The (11-20) surface of RuNi (P3m1) (5.2 Å film) was studied in HSEsol, where its calculated band gap equals 0.00 eV.

A (101)-oriented film of Mg4GaSn (~11 Å thick ({111} of the parent cubic lattice), outermost Mg replaced by Li) was studied in PBEsol, where its calculated band gap equals 0.00 eV.

Mg2BiSbN4 (Pmn21) was studied in HSE06, where its calculated band gap equals 1.57 eV.

cesium trifluorostannate (Pnma) was studied in HLE16 (remark: doubtful: this method may have relaxed the cell to another structure than the given one), where its calculated band gap equals 4.95 eV.

Within optB88-vdW, the NaLiZnTe2(11-20) surface (P3m1) (t_film = 8.8 Å) is found to have a calculated band gap of 1.78 eV.

Within HSE06, the Co3Si(100) surface (Cmcm) (t_film = 9.3 Å) is found to have a calculated band gap of 0.00 eV. Experimentally, bulk Co3Si (phase not stated) has a band gap of 0 eV (metallic, no gap).

the Pt2Pd4In(001) surface (C2/m) (t_film = 12.5 Å) was studied in HSE06, where its calculated band gap equals 0.00 eV.

Within HSEsol, Hf2NiCu3Ga2 (P3m1) is found to have a calculated band gap of 0.00 eV.

Within HSE12, the Cs2CaCd2S4(010) surface (C2/m) (t_film = 6.3 Å) (remark: doubtful: the cell's symmetry or starting geometry may have kept it from a lower structure) is found to have a calculated band gap of 2.19 eV.

A (100)-oriented film of V5GaAl2 (t_film ≈ 9 Å, surface ∥ parent {110}_tet, Mg replacing the outermost Al) was studied in HSE06, where its calculated band gap equals 0.00 eV.

Within LDA, the (110) surface of MgZrIrAl (F-43m) (9.0 Å film) is found to have a calculated band gap of 0.00 eV.

Within LDA, Ni2AgIn (P-3m1) is found to have a calculated band gap of 0.00 eV.